[HSE06 hybrid DFT] N on O's site with added H near the interface of amorphous Al2O3 on amorphous In3GaZn2O8, 6.9 Å into the amorphous In3GaZn2O8 from interface 1 (remark: one site in one model; a metastable level; the glass itself may hold the carrier; includes a wider rearrangement of the stack; an unsure charge correction; its depth differs with its charge; this method missed its lab check): +5/+4 trap level above the valence band edge of amorphous In3GaZn2O8 = 2.23 eV